At the DFT (r2SCAN) level, cleavage fracture on (100) planes in cubic ZrC (Fm-3m) (remark: this method missed its lab check; leaves out plastic flow and lattice trapping) shows a mode I critical stress intensity factor from the Griffith criterion, minimized over crack-front directions of 1.21 MPa m^0.5 and a maximum Griffith mode-I fracture toughness over crack-front directions of 1.22 MPa m^0.5.